Simulation summary

With r²SCAN, we obtain for C on Si's site in α-quartz SiO2 (P3221) (in its lowest form at each charge) (remark: not checked against measurements) a relaxation volume in charge state 0 of -28.1 Å3, a dE_f/dε for biaxial strain in the (001) plane, tension positive, q = 0 of 111 meV/%, a dE_f/dε for uniaxial stress ∥ [100] (ε > 0 in tension, q = 0, min. over orientations) of 12 meV/% and a highest slope of formation energy vs. tensile strain among defect orientations, uniaxial stress along [100], charge 0 of 63 meV/%.

With HSE, we obtain for a pair made of a zirconium monovacancy and a hydrogen interstitial in monoclinic hafnium zirconium oxide (HfZrO4) (Pc) (ordered phase of the alloy, minimum-energy defect configuration at each q) (remark: not checked against measurements) an Ω_rel for q = -3 with EF at the valence-band maximum of 7.0 Å3, a relaxation volume at charge -3, Fermi level at the bottom of the conduction band of 1.8 Å3, a rate of change of the formation energy with equibiaxial tensile strain in (001), charge -3, Fermi level at the top of the valence band of -67 meV/% and a slope of defect formation energy vs. tensile strain, uniaxial stress along [100], charge -3, Fermi level at the valence band edge of 30 meV/%.

With r²SCAN, we obtain for P42/nmc-phase ZrO2 with 3.12% Ge cation substitution and uncompensated vacancies on 1.56% of the O sites (fully relaxed Zr31GeO63 supercell, one special quasi-random structure) (remark: not checked against measurements) a shortest edge length of the pseudo-cubic unit cell of 5.091 angstrom, a bpc (apc ≤ bpc ≤ cpc) of 5.092 angstrom and a max(apc, bpc, cpc) of 5.225 angstrom.

Calculations on the reaction O-H* + O-SiMe2(NMe2)* → (O)2SiMe2* + HNMe2 (later ligand exchange; following O-H* + SiMe2(NMe2)2 → O-SiMe2(NMe2)* + HNMe2; the grafted Si is bonded to one O of the surface) on hydroxylated α-Al2O3(0001) with 15.3 bridging OH/nm² (1.37 nm² surface cell) with ωB97M-V//r2SCAN+rVV10 (remark: not checked against measurements) yield a reaction energy to the separated products of 0.50 eV, a surface reaction energy excluding product desorption of 0.04 eV and an E_des of the gaseous product of 0.46 eV.

With r2SCAN with HSE06 band edges, we obtain for beryllium-site ruthenium in bromellite (BeO) (best-case growth conditions for incorporation, μ_Ru = 0 eV and μ_Be = -4.16 eV with the elemental standard states as zero) (remark: not converged with the cell's size; not checked against measurements) a defect formation energy of the +1 charge state for EF at the valence band edge of 1.45 eV, a defect formation energy of the 0 charge state for EF at the valence band edge of 5.45 eV, a defect formation energy of the -1 charge state for EF at the valence band edge of 11.16 eV, a defect formation energy of the -2 charge state for EF at the valence band edge of 18.91 eV and a formation energy with the Fermi level at midgap of 5.45 eV.

With r2SCAN+rVV10, we obtain for S substituting for Co at the coincidence interface of Si-terminated CoSi2(111) with two sheets of graphene (1 solute per 1.10 nm², 3:7 surface-cell coincidence, twist 10.9°, graphene strain 0.1% and 0.1%) (remark: not checked against measurements; an idealized interface, with no sites tried inside the graphene) a free-surface segregation energy from a substitutional site in bulk CoSi2 (negative if bound) (solute on the graphene fracture surface) of 2.25 eV.

Calculations on the gas-phase reaction RhHCl2 → RhCl + HCl with CCSD(T)//PBE0-D3(BJ) (remark: not checked against measurements; a ground state's spin is unsure; spin-orbit coupling is treated only roughly; a large T1 diagnostic; the program warned about an electronic state) yield a reaction enthalpy at 298 K of 86.2 kJ/mol.

Calculations on cubic strontium titanium oxide (SrTiO3) (Pm-3m) (cubic perovskite structure, in tension along [110], other stresses relaxed) with r²SCAN (remark: in r2SCAN the structure is unstable, or nearly so, even before it's strained; run without spin, though a magnetic state lies lower at the highest stress) yield a stored elastic energy at 15% elongation of 205.0 meV/atom, a stored elastic energy at 17.5% elongation of 270.2 meV/atom, a stored elastic energy at 20% elongation of 341.9 meV/atom, a stored elastic energy at 22.5% elongation of 419.4 meV/atom, a stored elastic energy at 25% elongation of 502.1 meV/atom and a stored elastic energy at 27.5% elongation of 589.2 meV/atom.

With harmonic transition-state theory on RPBE//rev-vdW-DF2, we obtain for the reaction CHC* → CH* + C* on Si-terminated C49-TiSi2(021) (axes a < c < b) a log10 of the forward rate constant in s⁻¹ at 200 °C of 5.0, a log10 of the forward rate constant in s⁻¹ at 300 °C of 6.4, a log10 of the forward rate constant in s⁻¹ at 400 °C of 7.4 and a common logarithm of the rate constant of the back reaction in s⁻¹ per site, at 300 °C and unit coverages of 0.6.

With ωB97M-V//ωB97X-D3(BJ), we obtain for gaseous VMe3 (name: trimethylvanadium) a vanadium 3d content of the orbital containing the added electron in the relaxed negative ion of 79 %, a vanadium 4s content of the orbital containing the added electron in the relaxed negative ion of 16 % and a root-mean-square radius of the excess electron's orbital at the optimized anion geometry of 1.4 angstrom.

With r²SCAN, we obtain for a Si dangling bond (backed by three O) with added O near the interface of SiO2 on Si(001) (3.1 Å into the amorphous SiO2 from interface 1) (remark: one site in one model; shallow levels aren't counted; a lower structure may be missing; the defect moves or rebonds away from this site) an equilibrium charge state for any Fermi level position in the Si gap of -1 e.

Calculations on a Zn atom (bonded to 4 O at 1.92 to 1.95 Å) in amorphous InGaZnO4 (cooled at 3 K/ps) (defect-free, quenched sample 5) with LAK on r2SCAN geometries (remark: such values missed their lab check; a learned potential made the glass) yield a C_Q (e²qQ/h) of ⁶⁷Zn of 12.4 MHz.